| Formula | Space group | Case | Functional | Remark | Surface energy γ [J/m²] |
|---|---|---|---|---|---|
| (110)-oriented cubic V-Mn-Fe-Co compound VMnFeCo surface | F-43m | 8.0 Å slab | GGA-PBEsol | doubtful | 2.92 |
| BaLa2Zn3 | P4/mmm | (101) surface, 14.3 Å film | r²SCAN | - | 0.87 |
| (010)-oriented orthorhombic Ni-In compound NiIn2 surface | Fddd | 11.7 Å slab | HSE12 | doubtful: it includes the strain energy of another functional's geometry | 0.80 |
| monoclinic lanthanum palladium germanide (La2PdGe2) | C2/m | (010) surface plane, 4.4 Å slab | vdW-DF3-opt1 | doubtful: it includes the strain energy of another functional's geometry | 1.25 |